Si on Ga's site with added H near the interface of Si3N4 on the polar faces of GaN, 3.3 Å into the GaN from interface 1, the Ga face, (0001), of GaN against Si3N4 by HSE06 (remark: one site in one model; the passivant doesn't stay bonded at the defect) => net spin moment (charge state +2) 0.00 μB
supported cluster of 5 tantalum atoms on bare β-Si$_3$N$_4$(0001), lowest form found, unreacted with the surface by r²SCAN+rVV10 (remark: this method missed its lab check; the intact adatom is only metastable; rests on an intact structure that is metastable against reacting with the surface; the surface is metastable, as it has a lower form; the flat form isn't level) => binding energy per atom against isolated adatoms (positive if bound) -0.83 eV
protonolysis reaction MoCl$_2$I$_2$(g) + HI(g) → MoClI$_3$(g) + HCl(g) by transition-state theory with Eckart tunneling on ωB97M-V//ωB97X-D3(BJ) (remark: this method missed its lab check on rates; part of the path wasn't followed, so the barrier may be higher) => log10 of the rate constant in cm³ molecule⁻¹ s⁻¹ (100 °C, high-pressure limit) -20.5, log10 of the rate constant in cm³ molecule⁻¹ s⁻¹ (200 °C, high-pressure limit) -19.0, log10 of the rate constant in cm³ molecule⁻¹ s⁻¹ (300 °C, high-pressure limit) -18.0, log10 of the rate constant in cm³ molecule⁻¹ s⁻¹ (400 °C, high-pressure limit) -17.3
alpha-quartz SiO$_2$, B on the Si site complexed with N on the O site (BSi–NO), in its lowest form at each charge by r²SCAN (remark: not checked against measurements) => relaxation volume (charge -1, Fermi level at the valence band top) -10.2 Å³, relaxation volume (charge -1, Fermi level at the conduction band bottom) -25.1 Å³
TiBr$_2$* dissociation to TiBr* and Br* on C54-phase TiSi$_2$(131) with mixed Si/Ti termination (indexed with a < b < c) by r²SCAN+rVV10//rev-vdW-DF2 (remark: this method puts whole depositions too far uphill) => reaction energy (each species adsorbed separately) 0.83 eV
Zr(N(CH3)2)3Cp adsorbed on Al-terminated D023-ZrAl3(110) by r²SCAN+rVV10//rev-vdW-DF2 (remark: the same calculation in rev-vdW-DF2 missed its lab check on binding energies) => harmonic free energy of adsorption at 10 Pa (200 °C) -0.07 eV, harmonic free energy of adsorption at 10 Pa (300 °C) 0.28 eV, harmonic free energy of adsorption at 10 Pa (400 °C) 0.63 eV
SiH2Cl2 adsorbed on Si-terminated CoSi2(111) precovered with 4.0 (Cp) per nm², 1.49 nm² cell by rev-vdW-DF2 (remark: this method missed its lab check on clean surfaces; the layer has a lower arrangement that the search missed; the clean surface's cell may differ in width) => change in adsorption energy from the clean surface (positive if weaker) -0.08 eV
clean Au(111), Cl atom (in Cl4Mo; bonded to Mo; Cl-Mo 2.31 Å) of the adsorbed product of the step MoCl5 → MoCl4* + Cl*, coverage 0.86 per nm² by PBEsol ΔSCF on r²SCAN+rVV10 geometries (remark: not checked against measurements; the real surface's full reconstruction is left out; the product may have lower forms) => core-level Cl 2p3/2 binding-energy shift (relative to Cl bonded to H in gaseous HCl, after adding the adsorbate-free surface's work function) -4.16 eV
the reaction SiH4* + I* → SiH3* + HI* on Mo/Si-terminated tetragonal MoSi2(110) by rev-vdW-DF2 => Si-H distance in the transition state (breaking bond) 2.85 Å, H-I distance in the transition state (forming bond) 1.76 Å, magnitude of the transition state's imaginary frequency (rigid slab) 38 cm-1, net Bader charge on the adsorbate in the transition state -0.53 e, zero-point correction to the forward barrier -0.03 eV
Si(100)-(2×1):H with one H bonded to each Si of every dimer, band of the skeletal bend at C bonded to two C and O (mixed with the rock of CH3 bonded to C; antisymmetric Ir-O stretch of O bonded to C and Ir; the 2nd highest in wavenumber of 4 such; 6 modes per cell) at the reacting site after the step Si-H* + Ir(acac)3 → Si-Ir(acac)2* + Hacac, 1.2 nm² cell by PBEsol (remark: the product may have lower forms) => harmonic wavenumber (intensity-weighted mean) 660 cm-1
SiH$_2$I$_2$/PtSi(011) (b < a < c setting, Si-terminated) with 17.7 Pt/nm² preadsorbed, 1.58 nm² cell by rev-vdW-DF2 (remark: this method missed its lab check on clean surfaces; an adsorbed state may be short-lived; it may split as it lands) => adsorption energy (negative if bound) -1.35 eV, change in adsorption energy from the clean surface (positive if weaker) -0.77 eV
Bi$_2$Se$_3$/α-In$_2$Se$_3$ heterostructure (monolayer on polar monolayer), 1×1 on 1×1 cells, the polar layer strained to fit by r²SCAN+rVV10 (remark: not checked against measurements) => magnitude of the electrostatic potential step across a lone α-In2Se3 layer on this lattice 1.315 V
2H-MoSe$_2$ (P63/mmc) with a substitutional Te_Se density of 6.7×10²⁰ cm⁻³ (2.08% of the Se sublattice), bulk layered crystal, periodic array of neutral dopants, at the undoped r2SCAN+rVV10 lattice, no spin-orbit coupling by LAK on r²SCAN+rVV10 geometries (remark: not checked against measurements) => shift of the valence band edge on doping (aligned at the host's cores) 0.003 eV, spectral weight kept by the valence band edge 100 %, share of the valence band edge on Te 0.6 %, shift of the conduction band edge on doping (aligned at the host's cores) -0.013 eV, spectral weight kept by the conduction band edge 96 %, share of the conduction band edge on Te 1.0 %
4H-SiC in P63mc, Pt on Si's site, 4H polytype, charge -2, spin 1, on the hexagonal site of Si, about C3v symmetry, nucleus: C with 4 Si at 1.87 to 1.91 Å, 4.8 Å from the atom with the most spin, mean of 3 alike by PBEsol on HSE06 geometries (remark: the ground state is unsure; a mean over unlike nuclei or directions) => isotropic ¹³C hyperfine coupling a 2.57 MHz, axial ¹³C hyperfine coupling b (A∥ = a + 2b) 0.56 MHz, net spin on the atom (in its Voronoi cell) 0.010 electrons
transfer of a single chlorine atom from adsorbed Al(CH$_3$CH(CH$_2$)CH$_3$)Cl$_2$ to the aluminum-terminated NiAl(100) surface leaving adsorbed Al(CH$_3$CH(CH$_2$)CH$_3$)Cl by r²SCAN+rVV10//rev-vdW-DF2 (remark: this method puts whole depositions too far uphill) => reaction energy (each species adsorbed separately) 0.06 eV
a single Mo adatom at a close-packed step of Pt(100) by RPBE (remark: the adatom is metastable, as it's lower once it enters or rearranges the surface; functionals disagree on its spin) => energy at the step's foot relative to the terrace -0.253 eV
180° wall between polar domains on the (11-20) plane of wurtzite Al$_{0.667}$Mg$_{0.167}$Zr$_{0.167}$N, the armchair inversion boundary, one random arrangement of 240 sites by PBEsol on r²SCAN+rVV10 geometries (remark: not checked against measurements) => wall energy 226 mJ/m², mean barrier for the wall to move one step, held flat 138 mJ/m²
gaseous Hf(CH2SiMe3)Cl3, name: trichloro(trimethylsilylmethyl)hafnium by G0W0@ωB97X-D3(BJ)//ωB97X-D3(BJ) (remark: not checked against measurements) => binding energy of occupied level 13 (counted from the highest, with levels of like energy grouped) 15.8 eV, binding energy of occupied level 14 (counted from the highest, with levels of like energy grouped) 21.4 eV, binding energy of occupied level 15 (counted from the highest, with levels of like energy grouped) 22.2 eV, binding energy of occupied level 16 (counted from the highest, with levels of like energy grouped) 23.2 eV, binding energy of occupied level 17 (counted from the highest, with levels of like energy grouped) 24.6 eV
rhombohedral LaAlO3 in R-3c, Ca on La's site next to F on O's site, charge 0, atom: F with 2 Al at 2.01 to 2.02 Å, 1 Ca at 2.51 Å and 3 La at 2.75 to 3.02 Å, part of the defect by r²SCAN ΔSCF (remark: such values missed their lab check, which had only other elements) => core-level F 1s binding-energy shift (relative to F on O's site at charge +1) -0.27 eV, initial-state part of the F 1s shift (relative to F on O's site at charge +1) -0.33 eV, final-state (screening) part of the F 1s shift (relative to F on O's site at charge +1) 0.06 eV
loss of one H atom from adsorbed HCOOH to the Rh(211) surface, leaving HCOO* and H*, at a chlorine precoverage of 5.6 atoms per nm², 1.07 nm² cell by r²SCAN+rVV10//rev-vdW-DF2 (remark: the same calculation in rev-vdW-DF2 missed its lab check on clean surfaces' barriers; any barrier to entering the layer is left out; the slab's lower magnetic state isn't used) => energy of the transition state relative to the gas-phase reactant -0.22 eV
first transition state in the aqueous cleavage of the Si-N bond of SiCl(OH)2-NHSiH3 (a cluster model of nitride with leftover Cl) by H2F3⁻, 3 further explicit waters, etchant at 1 mol/L, associative path; at this point: Si-F forms and H transfer by ωB97M-V/SMD//B3LYP-D4 => Si-N Wiberg bond order (bond to the leaving group) 0.81, intrinsic atomic orbital charge on the central Si 1.73 e, intrinsic atomic orbital charge on the leaving N -1.19 e, Si-F Wiberg bond order (forming bond) 0.16
Al$_2$O$_3$/GaN(0001) stack, Ga atom (bonded to 4 N at 1.84 to 1.98 Å; 3.1 Å from the defect's centre; 4.2 Å into the GaN from the interface at the N face (000-1) of GaN) at a Ga vacancy (charge -3; 4.2 Å into the GaN from the interface at the N face (000-1) of GaN) in a stack by HSE06 ΔSCF (remark: atoms' shifts narrowly missed their lab check; one small model of the interface; the glass has partly ordered) => core-level Ga 2p binding-energy shift (relative to the mean line inside the GaN without the defect) -1.46 eV
diamond(100)-(2×1), with one H on each dimer atom, after adsorbing 1.0 O per nm², reaction 1/2 O2(g) → O(surface), 1.01 nm² cell by rev-vdW-DF2//r²SCAN+rVV10 (remark: r2SCAN+rVV10 missed its lab check on metals; a rebuilt layer, which a real surface needn't reach) => mean reaction energy (from zero up to this coverage) -1.68 eV
a single Ag adatom at an A step (with a square microfacet) of Ni(111) by transition-state theory on RPBE (remark: the same calculation in r2SCAN+rVV10 missed its lab check on barriers; only a scale, as the barrier is under 3 kT) => rate per path of hopping along the step's foot (400 °C) 1.1e+11 s⁻¹